According to a model fitted to full electron-phonon transport (PBEsol, on bands fitted to HSE06's), MgZn5O6 (Cm) (carriers: electrons) has a best power factor with electrons, as a mean over directions, by a model fitted to full matrix elements of 5.2 μW/(cm K²). According to a model fitted to full electron-phonon transport (PBEsol, on bands fitted to HSE06's), Cs₂KSb (#216) (carriers: electrons) has a best power factor with electrons, as a mean over directions, by a model fitted to full matrix elements of 4.2 μW/(cm K²). According to a model fitted to full electron-phonon transport (PBEsol, on bands fitted to HSE06's, with spin-orbit coupling), orthorhombic Sb₂S₃ (carriers: electrons) has a best power factor with electrons, as a mean over directions, by a model fitted to full matrix elements of 5.9 μW/(cm K²). At the a model fitted to full electron-phonon transport (PBEsol, on bands fitted to HSE06's) level, epsilon-GaSe (carriers: electrons) shows a best power factor with electrons, as a mean over directions, by a model fitted to full matrix elements of 7.3 μW/(cm K²). According to a model fitted to full electron-phonon transport (PBEsol, on bands fitted to HSE06's), CsLuO₂ (#166) (carriers: electrons) has a best power factor with electrons, as a mean over directions, by a model fitted to full matrix elements of 14 μW/(cm K²).